First-principles data

ZrHf2S5Se [P3m1, No. 156], -0.75% (0001) biaxial strain; MACE-MPA-0+D3(BJ) (machine-learned potential); average volume per atom 21.9 A^3/atom